Computed values

Compound	Space group	System	Method	Remark	Result
Cs2GeBr3Cl2I	Cm	-	HSE06	doubtful: it includes the strain energy of another functional's geometry	formation energy from the elements -1.28 eV per atom
PtSeO4	Cmcm, #63	-	HISS	-	calculated electronic band gap 2.55 eV
Ti4InPbN2	P-6m2, #187	(0001)-plane biaxial strain: -3.6%	MACE-MPA-0 (machine-learned potential)	-	V/N 14.2 Å3/atom
ordered Ga0.25Al0.75P0.25Sb0.75	R3m, #160	-	r2SCAN	-	density of electronic states g(E) within roughly 0.2 eV on either side of the Fermi level 0.030 states/eV per atom
Cs2LiLuI6	P4/mmm, #123	P4/mmm ordered phase, 67% dissimilar pairs	PBEsol	-	V/N 40.6 Å3/atom
CoNi2In	I-4m2, #119	-	r2SCAN	-	ρ 9.378 g/cm³; ⟨dNN⟩ 2.619 angstrom; lattice parameter a 3.704 angstrom; c lattice constant 7.513 angstrom; average distance from the Co site to its 12 nearest neighbors 2.632 angstrom
Au2Al2C3	R3m	at 3 GPa	LDA	-	density of electronic states g(E) within roughly 0.2 eV on either side of the Fermi level 0.400 states/eV per atom
CoAg2Al2	R3m, #160	AFM, alternating (11-20) planes	PBEsol	-	net magnetic moment μ 0.00 μB/atom